formula; symmetry; theory; remark; result; observed
Mo2(PO4)3; P-1, triclinic; r²SCAN+U; -; "shear modulus 37.9 GPa; Young's modulus 93.2 GPa; Poisson ratio 0.23; density 3.36 g/cm³; hydrostatic bulk modulus 57.0 GPa; universal anisotropy index 2.0"; -
Tl3Bi2InS6; C2/m, monoclinic; r²SCAN+rVV10; -; "mean Bader charge (Tl) 0.60 e; mean Bader charge (Bi) 1.35 e; mean Bader charge (In) 1.42 e; mean Bader charge (S) -0.99 e"; -
Fe4Ge; P-1, triclinic; DFT-r2SCAN; metallic, and in good metals electrons carry most of the heat; "bulk over shear modulus 2.32; longitudinal sound speed 5.70 km/s; transverse sound speed 2.98 km/s; mean sound speed 3.34 km/s; Debye temperature 432 K; minimum lattice thermal conductivity 1.2 W/(m K)"; -
Mg8Pt2Cu; Immm, orthorhombic; DFT-r2SCAN; -; "absorption of a small sphere in water (400 to 700 nm) 19 μm²/μm³; absorption of a small sphere in water (700 to 1350 nm) 3.1 μm²/μm³"; -
Mg4In3Sn; Pmma, orthorhombic; DFT-r2SCAN; -; states at the Fermi level 0.40 per eV per atom; -
Mg2Hf3Pt3; P63/mcm; DFT-r2SCAN; -; "states at the Fermi level per eV per atom of its element (Hf 5d) 0.79; states at the Fermi level per eV per atom of its element (Pt 5d) 0.15"; -
RuIr2Ga4; I4/mmm, tetragonal; DFT-r2SCAN; -; "plasma frequency 4.15 eV; rms Fermi velocity 5.59 ×10⁵ m/s; resistivity times mean free path 18.3 ×10⁻¹⁶ Ω m²; lowest plasma frequency 3.95 eV; highest plasma frequency 4.51 eV; resistivity times mean free path along best axis 15.7 ×10⁻¹⁶ Ω m²"; -
Sr2Ga3Si2; C2/m, monoclinic; DFT-r2SCAN; -; "electrons per atom (filled shells, Ga 4s) 1.3; band centre from the Fermi level (filled shells, Ga 4s) -6.17 eV; electrons per atom (filled shells, Ga 4p) 2.3; band centre from the Fermi level (filled shells, Ga 4p) -3.11 eV; electrons per atom (filled shells, Si 3p) 3.1; band centre from the Fermi level (filled shells, Si 3p) -3.54 eV"; -
TiS2; R-3m; r²SCAN+rVV10 shifted to the HSE06 gap; -; "refractive index at long wavelengths 3.54; electronic permittivity 12.5; refractive index at 589 nm 3.87; birefringence at long wavelengths 0.976; birefringence at 589 nm 1.117; onset of direct absorption at 1 per μm 1.16 eV"; TiS2 (P-3m1): refractive index 3.7, electronic permittivity 13.7 (in the basal plane, infrared reflectivity)
K2AuSb; Cmcm, orthorhombic; r²SCAN+rVV10; -; "field gradient Vzz (K) -0.72 ×10²¹ V/m²; field gradient's asymmetry (K) 0.27; quadrupole coupling size (K) 1.05 MHz; highest NQR line (K) 0.529 MHz; field gradient Vzz (Sb) -14.7 ×10²¹ V/m²; field gradient's asymmetry (Sb) 0.06"; -
Ca2RhIr3P4; P-4m2, tetragonal; DFT-r2SCAN; -; formation energy -0.97 eV per atom; -
ThPo2; P-3m1, trigonal; r²SCAN shifted to the HSE06 gap with spin–orbit coupling; -; "refractive index at 589 nm (across c) 3.25; refractive index at 589 nm (along c) 3.11"; -
CsTl2CaCl5; Immm, orthorhombic; r²SCAN+rVV10; -; "nearest neighbours (Ca–Cl) 2.60 Å; nearest neighbours (Tl–Cl) 3.09 Å; nearest neighbours (Cs–Cl) 3.75 Å"; -
RbTlGeI4; I4mm, tetragonal; r²SCAN+rVV10; -; "field gradient Vzz (Ge) 1.12 ×10²¹ V/m²; field gradient's asymmetry (Ge) 0.00; quadrupole coupling size (Ge) 5.31 MHz; highest NQR line (Ge) 0.884 MHz"; -
BaLaAg10; Pmmm, orthorhombic; DFT-r2SCAN; -; "permittivity at 633 nm (ε1) -10; permittivity at 633 nm (ε2) 10"; -
ZrCuP; I4/mmm, tetragonal; DFT-r2SCAN; -; "unscreened plasma energy of free electrons 4.46 eV; least unscreened plasma energy over polarisations 3.43 eV; lowest plasmon 18.61 eV; sunlight absorbed by an opaque piece 48 %; daylight through a 10 nm film 26 %; width of hyperbolic range 0.00 eV"; -
Na2Tm2B2TeO10; P21/c, monoclinic; DFT-r2SCAN; -; formation energy -2.68 eV per atom; -
Ra3Ta2O8; R-3m; DFT-r2SCAN; -; "energy above hull 22 meV/atom; cohesive energy 6.48 eV/atom; density 8.04 g/cm³; formation energy with spin-orbit coupling -3.165 eV/atom"; -
ZrTaMo2; Imm2; DFT-r2SCAN; -; "unscreened plasma energy of free electrons 5.73 eV; least unscreened plasma energy over polarisations 4.93 eV; lowest plasmon 13.55 eV; plasmonic quality −ε1/ε2 at 633 nm 0.03; sunlight absorbed by an opaque piece 36 %; daylight through a 10 nm film 17 %"; -
Cu2SiP2; I-42d; DFT-r2SCAN; -; "nearest neighbours (Si–P) 2.24 Å; nearest neighbours (Cu–P) 2.28 Å"; -
Sr3CuMnO6; C2/c, monoclinic; r²SCAN+U; -; "elastic constant (C11) 186 GPa; elastic constant (C12) 69.3 GPa; elastic constant (C13) 79.7 GPa; elastic constant (C22) 189 GPa; elastic constant (C23) 61.9 GPa; elastic constant (C33) 210 GPa"; -
PtTe2; Cmcm, orthorhombic; r²SCAN+rVV10; -; "permittivity at 633 nm (ε1) -6.5; permittivity at 633 nm (ε2) 22"; -
CaCu4Si3; P4/mmm, tetragonal; DFT-r2SCAN; -; "elastic constant (C11) 195 GPa; elastic constant (C12) 49.6 GPa; elastic constant (C13) 76.5 GPa; elastic constant (C33) 206 GPa; elastic constant (C44) 48.6 GPa; elastic constant (C66) 36.3 GPa"; -
RuPdAs; F-43m; DFT-r2SCAN; -; "nearest neighbours (Pd–As) 2.49 Å; nearest neighbours (Ru–As) 2.49 Å"; -
Sc2RuZn2; I4/mmm, tetragonal; DFT-r2SCAN; -; "colour CIELAB (L*) 82; colour CIELAB (a*) -2; colour CIELAB (b*) 6; colour CIELAB (C*) 7"; -
Tl2CaSnO6; R3, rhombohedral; r²SCAN shifted to the HSE06 gap; -; "computed onset above band gap 0.50 eV; onset of direct absorption at 10 per μm 2.85 eV; direct absorption at 589 nm 0.26 per μm; efficiency of an ideal solar cell 0.5 μm thick by direct absorption 14.5 %"; -
FeNbSe3; P21/m, monoclinic; r²SCAN+rVV10; -; "field gradient Vzz (Fe) -7.75 ×10²¹ V/m²; field gradient's asymmetry (Fe) 0.21; field gradient Vzz (Nb) -2.49 ×10²¹ V/m²; field gradient's asymmetry (Nb) 0.33; quadrupole coupling size (Nb) 19.3 MHz; highest NQR line (Nb) 3.19 MHz"; -
La4BiSb2N2; C2/m, monoclinic; r²SCAN+rVV10; -; "absorption of a small sphere in water (400 to 700 nm) 11 μm²/μm³; absorption of a small sphere in water (700 to 1350 nm) 6.1 μm²/μm³"; -
ordered LaAuSn0.5Ge0.5; P3m1, trigonal; DFT-r2SCAN; -; "interband ε2 (3 eV) 12; interband ε2 (5 eV) 9.7"; -
Ta3VMn2; P4/mmm, tetragonal; DFT-r2SCAN; -; "quadrupole coupling size (Mn) 8.68 MHz; highest NQR line (Mn) 2.60 MHz"; -
FrBiCl14; P1, triclinic; r²SCAN+rVV10; -; "mean Bader basin volume (Fr) 42.5 Å³; mean Bader basin volume (Bi) 22.2 Å³; mean Bader basin volume (Cl) 29.6 Å³"; -
Ag6Zn2In; C2/c, monoclinic; DFT-r2SCAN; -; "nearest neighbours (Ag–Zn) 2.71 Å; nearest neighbours (Ag–In) 2.88 Å"; -